Simulation summary

r2SCAN+rVV10 run on Si(100)-(2×1)-H phase with all dimers doubly occupied as H–Si–Si–H, band of the antisymmetric deformation of CH3 bonded to C (2 modes per cell) at the reacting site after the step Si-H* + Hf(NEtMe)4 → Si-NEtMe* + HfH(NEtMe)3, cell area 1.2 nm² (remark: the product may have lower forms) finished: lower end of the band's harmonic frequency range = 1475 cm⁻¹, maximum harmonic wavenumber among the band's modes = 1494 cm⁻¹
r2SCAN+rVV10 run on hydroxylated α-Al2O3(0001) slab bearing 15.3 bridging OH per square nanometer of surface, band of the antisymmetric deformation of SiH3 bonded to O (2 modes per cell) at the reacting site after the step O-H* + SiH3(NSi2H6) → O-SiH3* + disilazane, cell area 1.4 nm² (remark: such values missed their lab check in r2SCAN+rVV10; the product may have lower forms) finished: lower end of the band's harmonic frequency range = 953 cm⁻¹, maximum harmonic wavenumber among the band's modes = 966 cm⁻¹
r2SCAN+rVV10 run on a-SiO2 with 4.1 surface OH sites per nm², band of the antisymmetric C-H stretch of CH3 bonded to Si (2 modes per cell) at the reacting site after the step O-H* + SiMe2(NMe2)2 → O-SiMe(NMe2)2* + CH4, cell area 1.5 nm² (remark: such values missed their lab check in r2SCAN+rVV10; one small patch, and a learned potential made the glass; the product may have lower forms) finished: lower end of the band's harmonic frequency range = 3101 cm⁻¹, maximum harmonic wavenumber among the band's modes = 3108 cm⁻¹
r2SCAN+rVV10 run on Ge(100)-(2×1), with one OH and one H on each dimer, and every OH on the same side of the row, band of the bend of OH bonded to Ge (4 modes per cell) at the reacting site before the step O-H* + HfCl4 → O-HfCl3* + HCl, 1.3 nm² cell finished: lower end of the band's harmonic frequency range = 925 cm⁻¹, maximum harmonic wavenumber among the band's modes = 955 cm⁻¹
r2SCAN+rVV10 run on β-Si3N4(0001) with surface densities of 6.0 nm⁻² for NH2 and 6.0 nm⁻² for NH, band of the bend of NH bonded to two Si (the higher in wavenumber of 2 such; 3 modes per cell) at the reacting site after the step N-H* + SiH2I2 → N-SiH2I* + HI, cell area 1.5 nm² (remark: such values missed their lab check in r2SCAN+rVV10; the product may have lower forms) finished: lower end of the band's harmonic frequency range = 1177 cm⁻¹, maximum harmonic wavenumber among the band's modes = 1243 cm⁻¹, harmonic vibrational wavenumber for light polarised along the surface normal = 1233 cm⁻¹, harmonic frequency for in-plane polarization = 1196 cm⁻¹
r2SCAN+rVV10 run on AlN(10-10) with NH2 and H coadsorbed one per site on all first-layer Al and N atoms respectively, band of the rock of CH3 bonded to C (mixed with the rock of CH2 bonded to C and N; the 3rd highest in wavenumber of 3 such; 2 modes per cell) at the reacting site after the step N-H* + Hf(NEtMe)4 → N-Hf(NEtMe)3* + HNEtMe, cell area 0.9 nm² (remark: noisy force constants; the product may have lower forms) finished: lower end of the band's harmonic frequency range = 787 cm⁻¹, maximum harmonic wavenumber among the band's modes = 802 cm⁻¹
r2SCAN+rVV10 run on hydroxylated (-111)-oriented monoclinic ZrO2 surface with 4.5 × 10¹⁴ bridging OH/cm², band of the bend of OH bonded to two Zr (the higher in wavenumber of 2 such; 4 modes per cell) at the reacting site before the step O-H* + MoO2Cl2 → O-MoO2Cl* + HCl, cell area 1.3 nm² (remark: such values missed their lab check in r2SCAN+rVV10) finished: lower end of the band's harmonic frequency range = 764 cm⁻¹, maximum harmonic wavenumber among the band's modes = 783 cm⁻¹
r2SCAN+rVV10 run on aminated monoclinic HfO2(001), with 3.8 bridging NH2 and 3.8 bridging OH per nm², band of the O-H stretch of hydrogen-bonded OH bonded to two Hf (4 modes per cell), cell area 1.1 nm² (remark: such values missed their lab check in r2SCAN+rVV10) finished: lower end of the band's harmonic frequency range = 3061 cm⁻¹, maximum harmonic wavenumber among the band's modes = 3078 cm⁻¹